- CuAlGeSe₄ in #82: HSE computed bandgap energy 2.0 eV [expt.: CuAlGeSe4 (tetragonal): band gap = 2.34 eV]
- fourfold vacancy beside Zr and Al in Y2O3 at Δμ(O) = −2 eV: VASP (PBEsol, Makov-Payne) energy depth of the first captured electron 1.86 eV, relaxation energy of the first added electron 0.860 eV, U parameter of the defect centre 0.671 eV
- K₂ZrBr₂Cl₄ in #128: r²SCAN+rVV10 volume 29 Å³ per atom
- ZrSi₂PoO₈ in #119: HSE computed min. direct gap 4.95 eV
- GaInP₂-on-Ga₄PAs₃ stack (Ga₄PAs₃ strain +2.25%, cation-first sequence): GGA-PBEsol barrier strain magnitude 1.28 %
- La6WO12 in R-3: r²SCAN net spin moment 0.0 μB per atom
- Hf₂N₂ICl in #11: r²SCAN+D4 net spin moment 0.0 μB per atom
- LiZnVO₄ in #146: r²SCAN ρ_calc 3.43 g cm⁻³, decomposition energy ΔEd (compound minus competing phases) -20 meV/atom, cohesion energy 5.05 eV atom⁻¹ [expt.: LiZnVO4 (spinel, Fd-3m): density = 4.34 g/cm³ (high-pressure spinel form, X-ray density)]
- copper homoepitaxy on the (100) surface with +2% lattice strain, a growth temperature of 470 K and a growth rate of 0.2 ML/s: VASP (PBE) terrace diffusion barrier 0.575 eV, barrier for diffusion down a step 0.671 eV, log10 of the number of islands per cm² 11.76, bare seed fraction at 1 ML 4.05 %, fraction of atoms that exchange places with seed atoms 0.0 %
- chalcopyrite ZnSiAs₂, (110)-oriented surface: r²SCAN+rVV10 E_surf 0.9 J/m2
- Ru4SiP in P21/m: r²SCAN volume 13 Å³ per atom
- La₂ZrSe₅ in #62: r²SCAN formation energy from the elements -2.1 eV atom⁻¹
- LuI₂ in #164, compare: mixture: BEEF-vdW BEEF-vdW formation energy -1.015 eV atom⁻¹, BEEF-vdW ensemble standard deviation of the formation energy 0.080 eV atom⁻¹, ensemble spread of the energy of decomposition into competing phases 54 meV/atom, ensemble probability of stability against decomposition into its competing phases 0.0 %
- ordered Ta₀.₅Nb₀.₅C in #141: r²SCAN net spin moment 0.0 μB per atom
- Si(111) with mixed H/I/SiH₃ termination (1/3 ML each) under −2% strain: VASP (HSE06) E_vac − E_VBM 4.99 eV, χ 4.05 eV
- ThNiSn in #216: r²SCAN ρ_calc 9.63 g cm⁻³, decomposition energy ΔEd (compound minus competing phases) -107 meV/atom, cohesion energy 5.35 eV atom⁻¹